Computed values

cubic YPd6O8 (Fm-3m, No. 225) / r²SCAN / plasma energy 1.33 eV / r.m.s. Fermi speed 1.24 ×10⁵ m/s / figure of merit ρ0λ 37.3 ×10⁻¹⁶ Ω m² / current spin polarization -65 %